Relaxed structures from a DFT study of O at the coincidence interface of Al(111) with Ti-terminated TiN(111)

They can include metastable forms and reference structures, such as a clean host or a free molecule. Learned potentials proposed many of the starting structures, and made any amorphous part.

A periodic cell (Al77N36OTi48), relaxed in r2SCAN with the first 37 atoms held:
162
Lattice="9.8873 2.4465 0 -7.0623 7.3394 0 0 0 23.5013" pbc="T T T"
N 0.51 1.651 18.989
N 8.289 2.084 19.009
N -2.309 2.472 18.959
N 5.453 2.889 18.996
N 2.589 3.69 18.996
N -0.232 4.516 18.959
N -3.041 5.292 18.959
N 4.726 5.708 18.989
N -5.85 6.094 19.009
N 1.867 6.548 19.009
N -0.931 7.368 18.989
N -3.736 8.148 18.996
Ti -0.648 2.906 20.138
Ti -3.495 3.637 20.138
Ti -1.439 5.737 20.138
Ti 3.514 6.868 20.136
Ti -6.95 7.361 20.136
Ti 0.68 7.838 20.136
Ti 4.964 1.277 20.159
Ti 2.175 2.038 20.159
Ti 7.121 3.331 20.173
Ti 4.229 4.073 20.159
Ti 1.371 4.913 20.173
Ti -4.187 6.482 20.173
Al 6.525 2.104 22.445
Al 3.789 2.462 22.415
Al 0.879 2.618 22.442
Al 5.379 4.905 22.442
Al 2.732 5.011 22.445
Al -1.953 7.204 22.442
Al -4.951 7.612 22.445
Al -1.913 2.465 22.463
Al -0.424 4.862 22.463
Al -3.245 4.953 22.463
Al 9.144 2.446 22.593
Al 1.126 7.108 22.593
Al 3.923 7.619 22.593
Al -0.453 1.685 1.285
Al 2.382 1.72 1.279
Al 5.191 1.677 1.284
Al -1.842 4.131 1.28
Al 1.017 4.14 1.263
Al 3.827 4.129 1.285
Al 6.613 4.104 1.275
Al -6.108 6.633 1.341
Al -3.284 6.614 1.266
Al -0.426 6.566 1.287
Al 2.445 6.571 1.344
Al 5.22 6.597 1.296
Al 0.937 8.983 1.349
Al 1 0.925 3.604
Al -0.411 3.348 3.567
Al 2.408 3.346 3.601
Al 5.213 3.351 3.593
Al 8.038 3.358 3.583
Al -4.647 5.813 3.578
Al -1.846 5.804 3.563
Al 0.988 5.779 3.591
Al 3.821 5.787 3.603
Al 6.636 5.797 3.561
Al -0.45 8.241 3.599
Al 2.401 8.248 3.607
Al -3.247 8.261 3.593
Al -1.826 2.584 5.878
Al 1.004 2.571 5.913
Al 3.83 2.568 5.947
Al 6.634 2.573 5.884
Al 9.466 2.585 5.867
Al -3.24 5.009 5.887
Al -0.452 5.018 5.867
Al 2.413 5.019 5.894
Al 5.256 5.021 5.889
Al -4.646 7.458 5.901
Al -1.849 7.456 5.898
Al 0.977 7.458 5.856
Al 3.841 7.462 5.863
Al -6.09 6.682 8.13
Al 2.445 6.701 8.098
Al 0.982 9.084 8.097
Al 5.249 1.712 8.23
Al -0.459 1.78 8.186
Al 6.677 4.2 8.198
Al 0.923 4.27 8.152
Al 3.987 4.303 8.194
Al -0.396 6.631 8.172
Al -3.225 6.666 8.229
Al 5.266 6.736 8.214
Al 2.377 1.716 8.258
Al -1.845 4.21 8.257
O 2.469 3.512 8.945
Al -2.283 2.491 10.633
Al 5.485 2.955 10.627
Al -0.305 4.549 10.636
Al -3.047 5.281 10.628
Al -3.714 8.078 10.646
Al 0.533 1.522 10.663
Al 8.296 2.076 10.679
Al 4.699 5.721 10.653
Al 1.813 6.535 10.662
Al -0.932 7.412 10.656
Al 4.032 8.479 10.678
Al 2.554 3.668 10.769
Ti 0.019 0.004 12.879
Ti 4.962 1.249 12.856
Ti 2.138 2.034 12.857
Ti -0.684 2.863 12.863
Ti 7.078 3.281 12.866
Ti -3.521 3.682 12.867
Ti 4.253 4.092 12.851
Ti 1.414 4.908 12.86
Ti -1.4 5.729 12.872
Ti -4.22 6.532 12.873
Ti 3.538 6.937 12.877
Ti 0.721 7.765 12.871
N -1.156 1.236 14.029
N 6.609 1.651 14.031
N 3.783 2.462 14.029
N 0.963 3.27 14.025
N -1.865 4.089 14.022
N 5.901 4.499 14.031
N -4.696 4.901 14.031
N 3.069 5.307 14.031
N 0.248 6.135 14.033
N -2.572 6.952 14.029
N -5.395 7.751 14.039
N 2.37 8.165 14.037
Ti 3.315 0.828 15.245
Ti 0.492 1.644 15.243
Ti 8.261 2.054 15.246
Ti -2.332 2.46 15.241
Ti 5.434 2.87 15.243
Ti 2.606 3.684 15.239
Ti -0.218 4.501 15.241
Ti -3.045 5.312 15.243
Ti 4.725 5.718 15.244
Ti 1.897 6.539 15.247
Ti -0.925 7.358 15.244
Ti -5.868 6.124 15.25
N 0.026 0.012 16.513
N 4.964 1.244 16.512
N 2.142 2.05 16.512
N -0.682 2.868 16.501
N 7.085 3.281 16.508
N -3.515 3.68 16.502
N 4.251 4.09 16.512
N 1.427 4.907 16.508
N -1.394 5.727 16.502
N -4.216 6.534 16.509
N 3.545 6.94 16.513
N 0.725 7.768 16.513
Ti -1.147 1.235 17.782
Ti 6.619 1.66 17.779
Ti 3.788 2.462 17.778
Ti 0.967 3.273 17.774
Ti -1.862 4.092 17.765
Ti 5.902 4.499 17.775
Ti -4.695 4.901 17.782
Ti 3.067 5.313 17.777
Ti 0.255 6.14 17.781
Ti -2.567 6.951 17.776
Ti -5.385 7.751 17.779
Ti 2.375 8.17 17.786

A slab (Al77N36Ti48, net moment 7.2 μB), relaxed in r2SCAN with the first 37 atoms held:
161
Lattice="9.8873 2.4465 0 -7.0623 7.3394 0 0 0 34.39" pbc="T T F"
N 0.51 1.651 12.613
N 8.289 2.085 12.632
N -2.309 2.472 12.582
N 5.453 2.889 12.619
N 2.589 3.69 12.619
N -0.232 4.516 12.582
N -3.04 5.293 12.582
N 4.727 5.708 12.613
N -5.85 6.095 12.632
N 1.868 6.548 12.632
N -0.93 7.368 12.613
N -3.735 8.148 12.619
Ti 4.965 1.277 13.782
Ti 2.176 2.038 13.782
Ti -0.648 2.907 13.762
Ti 7.121 3.331 13.797
Ti -3.494 3.637 13.762
Ti 4.229 4.073 13.782
Ti 1.372 4.914 13.797
Ti -1.438 5.737 13.762
Ti -4.186 6.482 13.797
Ti 3.514 6.868 13.76
Ti -6.95 7.361 13.76
Ti 0.68 7.838 13.76
Al 3.79 2.463 16.039
Al 6.525 2.105 16.068
Al -1.913 2.465 16.087
Al 0.879 2.618 16.066
Al -0.423 4.862 16.087
Al 5.38 4.905 16.066
Al -3.244 4.954 16.087
Al 2.732 5.011 16.068
Al -1.952 7.204 16.066
Al -4.95 7.612 16.068
Al 9.144 2.447 16.217
Al 1.126 7.108 16.217
Al 3.923 7.62 16.217
Ti 0.024 0.018 6.499
Ti 4.966 1.243 6.497
Ti 2.143 2.056 6.498
Ti -0.682 2.871 6.498
Ti 7.084 3.28 6.499
Ti -3.509 3.687 6.498
Ti 4.259 4.094 6.498
Ti 1.436 4.91 6.499
Ti -1.39 5.728 6.498
Ti -4.214 6.543 6.499
Ti 3.553 6.948 6.5
Ti 0.728 7.766 6.5
N 1.673 0.423 7.644
N -1.152 1.24 7.641
N 6.616 1.65 7.644
N 3.79 2.463 7.645
N 0.965 3.279 7.643
N -1.86 4.094 7.64
N 5.908 4.502 7.643
N -4.687 4.908 7.641
N 3.081 5.317 7.644
N 0.258 6.135 7.641
N -2.567 6.949 7.643
N 2.377 8.172 7.642
Ti 3.319 0.832 8.863
Ti 0.497 1.647 8.861
Ti 8.266 2.057 8.862
Ti -2.329 2.462 8.859
Ti 5.438 2.871 8.863
Ti 2.612 3.687 8.863
Ti -0.212 4.505 8.859
Ti -3.04 5.316 8.859
Ti 4.729 5.723 8.861
Ti -5.863 6.13 8.862
Ti 1.904 6.543 8.862
Ti -0.919 7.359 8.861
N 0.029 0.014 10.133
N 4.968 1.244 10.134
N 2.145 2.052 10.134
N -0.679 2.871 10.123
N 7.09 3.281 10.129
N -3.511 3.683 10.123
N 4.256 4.093 10.134
N 1.431 4.912 10.13
N -1.391 5.729 10.123
N -4.214 6.536 10.13
N 3.549 6.945 10.133
N 0.729 7.77 10.133
Ti -1.146 1.236 11.401
Ti 6.62 1.66 11.4
Ti 3.79 2.462 11.401
Ti 0.968 3.274 11.397
Ti -1.86 4.094 11.384
Ti 5.904 4.5 11.396
Ti -4.692 4.904 11.402
Ti 3.07 5.315 11.4
Ti 0.258 6.141 11.402
Ti -2.565 6.952 11.396
Ti -5.383 7.752 11.4
Ti 2.377 8.171 11.406
Al -0.463 1.65 18.43
Al 5.182 1.635 18.419
Al 2.373 1.674 18.415
Al -1.863 4.097 18.413
Al 0.99 4.1 18.402
Al 3.809 4.094 18.424
Al 6.601 4.076 18.41
Al -0.442 6.532 18.424
Al -3.292 6.56 18.4
Al 5.206 6.561 18.431
Al 2.424 6.538 18.487
Al -6.114 6.591 18.483
Al 0.932 8.956 18.484
Al -0.458 3.293 20.708
Al 2.367 3.293 20.733
Al 5.192 3.28 20.731
Al 8.009 3.285 20.733
Al -4.689 5.741 20.73
Al -1.877 5.734 20.704
Al 0.951 5.727 20.733
Al 6.605 5.729 20.704
Al -3.292 8.185 20.728
Al 0.953 0.855 20.752
Al 3.789 5.726 20.756
Al -0.473 8.171 20.753
Al 2.368 8.178 20.756
Al -1.88 2.484 23.036
Al 0.942 2.49 23.045
Al 3.768 2.486 23.04
Al 9.424 2.489 23.044
Al -3.299 4.924 23.037
Al -0.476 4.935 23.039
Al 5.184 4.923 23.038
Al -1.891 7.376 23.046
Al 0.932 7.375 23.043
Al 3.769 7.369 23.042
Al 6.601 2.484 23.05
Al 2.35 4.941 23.054
Al -4.715 7.368 23.054
Al -0.47 1.685 25.344
Al 2.347 1.67 25.338
Al 5.178 1.675 25.339
Al -1.89 4.122 25.328
Al 0.938 4.133 25.336
Al 3.757 4.118 25.336
Al 6.598 4.111 25.337
Al -3.32 6.563 25.342
Al -0.489 6.567 25.342
Al 5.179 6.558 25.344
Al -6.151 6.554 25.369
Al 2.35 6.59 25.363
Al 0.958 9 25.365
Al 3.745 5.769 27.646
Al -0.466 8.199 27.649
Al 0.923 0.849 27.651
Al -0.48 3.327 27.665
Al 2.326 3.26 27.654
Al 5.136 3.342 27.65
Al 7.995 3.297 27.651
Al -1.921 5.741 27.665
Al 6.597 5.733 27.66
Al -4.733 5.754 27.652
Al 0.935 5.758 27.655
Al -3.26 8.203 27.651

A slab (Al77N36Ti48, net moment 7.2 μB), relaxed in r2SCAN with the first 37 atoms held:
161
Lattice="9.8873 2.4465 0 -7.0623 7.3394 0 0 0 34.39" pbc="T T F"
N 0.51 1.651 12.613
N 8.289 2.085 12.632
N -2.309 2.472 12.582
N 5.453 2.889 12.619
N 2.589 3.69 12.619
N -0.232 4.516 12.582
N -3.04 5.293 12.582
N 4.727 5.708 12.613
N -5.85 6.095 12.632
N 1.868 6.548 12.632
N -0.93 7.368 12.613
N -3.735 8.148 12.619
Ti 4.965 1.277 13.782
Ti 2.176 2.038 13.782
Ti -0.648 2.907 13.762
Ti 7.121 3.331 13.797
Ti -3.494 3.637 13.762
Ti 4.229 4.073 13.782
Ti 1.372 4.914 13.797
Ti -1.438 5.737 13.762
Ti -4.186 6.482 13.797
Ti 3.514 6.868 13.76
Ti -6.95 7.361 13.76
Ti 0.68 7.838 13.76
Al 3.79 2.463 16.039
Al 6.525 2.105 16.068
Al -1.913 2.465 16.087
Al 0.879 2.618 16.066
Al -0.423 4.862 16.087
Al 5.38 4.905 16.066
Al -3.244 4.954 16.087
Al 2.732 5.011 16.068
Al -1.952 7.204 16.066
Al -4.95 7.612 16.068
Al 9.144 2.447 16.217
Al 1.126 7.108 16.217
Al 3.923 7.62 16.217
Ti 0.029 0.019 6.501
Ti 4.971 1.243 6.499
Ti 2.148 2.057 6.499
Ti -0.677 2.872 6.5
Ti 7.089 3.281 6.501
Ti -3.505 3.688 6.5
Ti 4.264 4.095 6.499
Ti 1.441 4.91 6.501
Ti -1.385 5.728 6.5
Ti -4.209 6.543 6.501
Ti 3.558 6.949 6.502
Ti 0.733 7.767 6.501
N 1.677 0.423 7.645
N -1.148 1.24 7.643
N 6.62 1.651 7.645
N 3.794 2.464 7.646
N 0.97 3.279 7.644
N -1.856 4.095 7.641
N 5.912 4.502 7.644
N -4.683 4.909 7.643
N 3.085 5.318 7.645
N 0.262 6.136 7.643
N -2.563 6.95 7.644
N 2.381 8.172 7.644
Ti 3.322 0.832 8.864
Ti 0.501 1.648 8.862
Ti 8.269 2.057 8.863
Ti -2.325 2.462 8.86
Ti 5.442 2.872 8.864
Ti 2.616 3.687 8.865
Ti -0.208 4.505 8.86
Ti -3.036 5.317 8.86
Ti 4.733 5.723 8.862
Ti -5.859 6.13 8.863
Ti 1.908 6.543 8.864
Ti -0.916 7.36 8.862
N 0.031 0.014 10.134
N 4.97 1.245 10.135
N 2.148 2.052 10.135
N -0.676 2.871 10.124
N 7.092 3.282 10.13
N -3.508 3.683 10.124
N 4.259 4.093 10.135
N 1.433 4.912 10.131
N -1.389 5.73 10.124
N -4.212 6.536 10.131
N 3.551 6.945 10.134
N 0.731 7.77 10.134
Ti -1.145 1.236 11.402
Ti 6.621 1.66 11.4
Ti 3.791 2.462 11.402
Ti 0.969 3.274 11.397
Ti -1.859 4.094 11.385
Ti 5.905 4.5 11.397
Ti -4.692 4.903 11.403
Ti 3.071 5.315 11.4
Ti 0.259 6.141 11.402
Ti -2.564 6.952 11.397
Ti -5.382 7.753 11.401
Ti 2.378 8.171 11.406
Al -0.467 1.646 18.429
Al 5.18 1.635 18.421
Al 2.371 1.671 18.42
Al -1.864 4.098 18.418
Al 0.988 4.097 18.408
Al 3.805 4.088 18.425
Al 6.6 4.074 18.413
Al -0.446 6.53 18.428
Al -3.291 6.56 18.407
Al 5.204 6.558 18.428
Al 2.419 6.537 18.485
Al -6.115 6.591 18.483
Al 0.927 8.955 18.485
Al -0.458 3.286 20.713
Al 2.363 3.287 20.738
Al 5.183 3.281 20.738
Al 8.002 3.288 20.732
Al -4.692 5.736 20.731
Al -1.884 5.734 20.715
Al 0.946 5.726 20.734
Al 6.6 5.728 20.711
Al -3.295 8.183 20.729
Al 0.949 0.852 20.756
Al 3.787 5.726 20.75
Al -0.481 8.174 20.754
Al 2.363 8.178 20.763
Al -1.885 2.484 23.04
Al 3.761 2.48 23.05
Al -0.479 4.925 23.039
Al 2.349 4.923 23.046
Al -4.716 7.377 23.049
Al -1.895 7.371 23.044
Al 0.926 7.368 23.045
Al 3.763 7.377 23.05
Al 0.945 2.482 23.055
Al 6.571 2.477 23.059
Al 9.41 2.486 23.05
Al -3.303 4.94 23.056
Al 5.176 4.927 23.051
Al -0.477 1.687 25.349
Al -1.908 4.123 25.347
Al 0.93 4.113 25.345
Al 3.758 4.119 25.345
Al 6.585 4.114 25.344
Al -6.14 6.571 25.349
Al -0.492 6.559 25.348
Al 2.34 6.561 25.335
Al 5.175 6.569 25.342
Al 0.914 9.009 25.341
Al 2.358 1.659 25.372
Al 5.137 1.654 25.371
Al -3.318 6.587 25.372
Al 0.936 0.866 27.655
Al -0.525 3.346 27.666
Al 2.34 3.29 27.654
Al 5.145 3.284 27.653
Al 8.027 3.312 27.665
Al 0.935 5.733 27.666
Al 6.549 5.703 27.672
Al -4.736 5.754 27.669
Al -1.922 5.771 27.662
Al 3.745 5.77 27.67
Al -0.507 8.196 27.656
Al 2.306 8.195 27.666

A slab (Al77N36Ti48, net moment 7.2 μB), relaxed in r2SCAN with the first 37 atoms held:
161
Lattice="9.8873 2.4465 0 -7.0623 7.3394 0 0 0 34.39" pbc="T T F"
N 0.51 1.651 12.613
N 8.289 2.085 12.632
N -2.309 2.472 12.582
N 5.453 2.889 12.619
N 2.589 3.69 12.619
N -0.232 4.516 12.582
N -3.04 5.293 12.582
N 4.727 5.708 12.613
N -5.85 6.095 12.632
N 1.868 6.548 12.632
N -0.93 7.368 12.613
N -3.735 8.148 12.619
Ti 4.965 1.277 13.782
Ti 2.176 2.038 13.782
Ti -0.648 2.907 13.762
Ti 7.121 3.331 13.797
Ti -3.494 3.637 13.762
Ti 4.229 4.073 13.782
Ti 1.372 4.914 13.797
Ti -1.438 5.737 13.762
Ti -4.186 6.482 13.797
Ti 3.514 6.868 13.76
Ti -6.95 7.361 13.76
Ti 0.68 7.838 13.76
Al 3.79 2.463 16.039
Al 6.525 2.105 16.068
Al -1.913 2.465 16.087
Al 0.879 2.618 16.066
Al -0.423 4.862 16.087
Al 5.38 4.905 16.066
Al -3.244 4.954 16.087
Al 2.732 5.011 16.068
Al -1.952 7.204 16.066
Al -4.95 7.612 16.068
Al 9.144 2.447 16.217
Al 1.126 7.108 16.217
Al 3.923 7.62 16.217
Ti 0.025 0.018 6.502
Ti 4.967 1.243 6.5
Ti 2.143 2.056 6.5
Ti -0.682 2.871 6.501
Ti 7.084 3.28 6.501
Ti -3.509 3.687 6.501
Ti 4.259 4.094 6.5
Ti 1.436 4.909 6.501
Ti -1.389 5.728 6.501
Ti -4.213 6.543 6.501
Ti 3.554 6.948 6.502
Ti 0.729 7.766 6.502
N 1.673 0.423 7.645
N -1.152 1.24 7.643
N 6.616 1.65 7.645
N 3.79 2.463 7.647
N 0.966 3.279 7.644
N -1.86 4.094 7.641
N 5.908 4.502 7.644
N -4.686 4.908 7.643
N 3.081 5.317 7.645
N 0.258 6.135 7.643
N -2.566 6.949 7.644
N 2.377 8.172 7.644
Ti 3.319 0.832 8.865
Ti 0.497 1.647 8.862
Ti 8.266 2.057 8.863
Ti -2.328 2.462 8.86
Ti 5.439 2.871 8.865
Ti 2.612 3.687 8.865
Ti -0.212 4.505 8.861
Ti -3.04 5.316 8.86
Ti 4.729 5.723 8.862
Ti -5.863 6.13 8.863
Ti 1.904 6.543 8.863
Ti -0.919 7.359 8.862
N 0.029 0.014 10.134
N 4.968 1.244 10.135
N 2.145 2.052 10.135
N -0.678 2.871 10.124
N 7.09 3.281 10.13
N -3.51 3.683 10.124
N 4.256 4.093 10.135
N 1.431 4.912 10.131
N -1.391 5.729 10.124
N -4.214 6.536 10.131
N 3.549 6.945 10.134
N 0.729 7.77 10.134
Ti -1.146 1.236 11.402
Ti 6.62 1.66 11.4
Ti 3.79 2.462 11.402
Ti 0.968 3.274 11.398
Ti -1.86 4.093 11.385
Ti 5.904 4.5 11.397
Ti -4.692 4.904 11.402
Ti 3.07 5.315 11.401
Ti 0.258 6.141 11.402
Ti -2.565 6.952 11.397
Ti -5.383 7.752 11.401
Ti 2.377 8.171 11.406
Al -0.459 1.646 18.425
Al 5.184 1.633 18.419
Al 2.377 1.671 18.415
Al -1.857 4.096 18.412
Al 0.996 4.1 18.401
Al 3.814 4.094 18.418
Al 6.605 4.072 18.405
Al -0.441 6.53 18.421
Al -3.29 6.562 18.4
Al 5.207 6.562 18.431
Al 2.428 6.54 18.48
Al -6.111 6.59 18.482
Al 0.934 8.952 18.477
Al -0.44 3.289 20.702
Al 2.384 3.294 20.727
Al 5.199 3.284 20.724
Al 8.027 3.285 20.726
Al -4.675 5.748 20.731
Al -1.866 5.739 20.701
Al 0.968 5.728 20.722
Al 6.616 5.734 20.701
Al -3.284 8.187 20.735
Al -0.466 8.175 20.74
Al 2.377 8.181 20.749
Al 0.974 0.854 20.75
Al 3.805 5.732 20.752
Al -1.863 2.485 23.021
Al 6.608 2.496 23.029
Al -3.275 4.932 23.041
Al -0.453 4.933 23.028
Al 2.382 4.932 23.044
Al 5.2 4.934 23.041
Al -1.882 7.381 23.035
Al 0.951 7.376 22.996
Al 3.791 7.397 23.043
Al 0.963 2.486 23.053
Al 3.778 2.485 23.051
Al 9.458 2.486 23.051
Al -4.705 7.372 23.085
Al -0.484 1.695 25.334
Al 5.21 1.702 25.302
Al 1 4.125 25.313
Al -1.863 4.166 25.338
Al -0.465 6.572 25.302
Al 2.364 6.604 25.3
Al 5.172 6.551 25.323
Al 0.983 8.975 25.277
Al 2.359 1.663 25.397
Al 3.815 4.129 25.393
Al 6.671 4.121 25.362
Al -3.284 6.558 25.371
Al -6.101 6.585 25.533
Al 0.783 7.234 27.628
Al 7.845 2.716 27.701
Al 3.158 5.695 27.707
Al -1.759 5.882 27.687
Al 0.525 1.475 27.787
Al 2.938 2.903 27.763
Al -1.906 3.008 27.768
Al 5.456 4.139 27.779
Al -4.242 7.358 27.791
Al 5.316 1.328 27.942
Al 0.557 4.349 27.932
Al -4.227 4.566 27.897

A slab (Al77N36OTi48, net moment 7.2 μB), relaxed in r2SCAN with the first 37 atoms held:
162
Lattice="9.8873 2.4465 0 -7.0623 7.3394 0 0 0 34.39" pbc="T T F"
N 0.51 1.651 12.613
N 8.289 2.085 12.632
N -2.309 2.472 12.582
N 5.453 2.889 12.619
N 2.589 3.69 12.619
N -0.232 4.516 12.582
N -3.04 5.293 12.582
N 4.727 5.708 12.613
N -5.85 6.095 12.632
N 1.868 6.548 12.632
N -0.93 7.368 12.613
N -3.735 8.148 12.619
Ti 4.965 1.277 13.782
Ti 2.176 2.038 13.782
Ti -0.648 2.907 13.762
Ti 7.121 3.331 13.797
Ti -3.494 3.637 13.762
Ti 4.229 4.073 13.782
Ti 1.372 4.914 13.797
Ti -1.438 5.737 13.762
Ti -4.186 6.482 13.797
Ti 3.514 6.868 13.76
Ti -6.95 7.361 13.76
Ti 0.68 7.838 13.76
Al 3.79 2.463 16.039
Al 6.525 2.105 16.068
Al -1.913 2.465 16.087
Al 0.879 2.618 16.066
Al -0.423 4.862 16.087
Al 5.38 4.905 16.066
Al -3.244 4.954 16.087
Al 2.732 5.011 16.068
Al -1.952 7.204 16.066
Al -4.95 7.612 16.068
Al 9.144 2.447 16.217
Al 1.126 7.108 16.217
Al 3.923 7.62 16.217
Ti 0.024 0.018 6.502
Ti 4.966 1.243 6.5
Ti 2.143 2.056 6.5
Ti -0.682 2.871 6.501
Ti 7.084 3.28 6.501
Ti -3.509 3.687 6.501
Ti 4.259 4.094 6.5
Ti 1.436 4.909 6.501
Ti -1.39 5.728 6.501
Ti -4.214 6.543 6.501
Ti 3.553 6.948 6.502
Ti 0.728 7.766 6.502
N 1.673 0.423 7.645
N -1.152 1.24 7.643
N 6.616 1.65 7.645
N 3.79 2.463 7.647
N 0.965 3.279 7.644
N -1.86 4.094 7.641
N 5.908 4.502 7.644
N -4.687 4.908 7.643
N 3.081 5.317 7.645
N 0.258 6.135 7.643
N -2.567 6.949 7.644
N 2.377 8.172 7.644
Ti 3.319 0.832 8.865
Ti 0.497 1.647 8.862
Ti 8.265 2.056 8.864
Ti -2.329 2.462 8.86
Ti 5.438 2.871 8.865
Ti 2.612 3.687 8.864
Ti -0.212 4.505 8.86
Ti -3.04 5.316 8.861
Ti 4.729 5.723 8.862
Ti -5.863 6.13 8.863
Ti 1.904 6.543 8.864
Ti -0.92 7.359 8.862
N 0.029 0.014 10.134
N 4.968 1.244 10.135
N 2.145 2.052 10.135
N -0.679 2.871 10.125
N 7.089 3.282 10.13
N -3.511 3.683 10.125
N 4.256 4.093 10.135
N 1.431 4.911 10.131
N -1.391 5.729 10.124
N -4.214 6.536 10.131
N 3.549 6.945 10.134
N 0.729 7.77 10.134
Ti -1.146 1.236 11.402
Ti 6.62 1.66 11.4
Ti 3.79 2.463 11.402
Ti 0.968 3.274 11.397
Ti -1.86 4.093 11.385
Ti 5.904 4.5 11.397
Ti -4.693 4.904 11.402
Ti 3.07 5.315 11.4
Ti 0.258 6.141 11.402
Ti -2.565 6.953 11.397
Ti -5.384 7.752 11.4
Ti 2.377 8.171 11.407
Al 5.178 1.644 18.416
Al -0.465 1.654 18.424
Al 2.371 1.681 18.418
Al -1.857 4.1 18.413
Al 0.998 4.101 18.409
Al 3.806 4.096 18.424
Al 6.597 4.076 18.407
Al -0.438 6.532 18.421
Al -3.291 6.575 18.401
Al 5.206 6.562 18.427
Al 2.425 6.539 18.483
Al -6.118 6.599 18.48
Al 0.929 8.959 18.482
Al 0.96 0.872 20.75
Al -0.449 3.297 20.714
Al 5.183 3.295 20.74
Al 8.006 3.299 20.718
Al -1.872 5.74 20.699
Al 0.956 5.725 20.737
Al 6.606 5.739 20.697
Al -4.681 5.754 20.713
Al -3.282 8.203 20.737
Al -0.477 8.183 20.738
Al 2.37 8.193 20.746
Al 2.373 3.295 20.758
Al 3.792 5.733 20.754
Al -1.879 2.502 23.026
Al 6.589 2.495 23.038
Al 9.415 2.512 23.032
Al -3.287 4.934 23.016
Al -0.478 4.942 23.032
Al 5.202 4.947 23.045
Al -4.7 7.386 23.044
Al -1.883 7.379 23.034
Al 0.943 7.385 23.025
Al 3.784 7.393 23.018
Al 0.944 2.503 23.078
Al 3.769 2.495 23.093
Al 2.365 4.945 23.065
Al -0.434 6.534 25.343
Al -6.151 6.628 25.311
Al -3.291 6.555 25.329
Al 2.409 6.636 25.316
Al 0.923 9.01 25.297
Al 2.335 1.621 25.399
Al 5.177 1.59 25.369
Al -0.528 1.704 25.358
Al -1.902 4.109 25.357
Al 6.574 4.097 25.354
Al 0.894 4.187 25.36
Al 3.877 4.185 25.378
Al 5.187 6.63 25.361
O 2.386 3.361 26.166
Al 7.684 4.674 27.741
Al -3.179 5.064 27.666
Al -3.688 7.882 27.744
Al 0.58 1.052 27.755
Al 5.485 2.781 27.766
Al -0.478 4.444 27.753
Al 4.7 5.419 27.778
Al -1.027 7.294 27.832
Al 3.898 8.057 27.771
Al 1.667 6.254 27.861
Al 1.168 9.128 27.943
Al 2.422 3.383 28.062
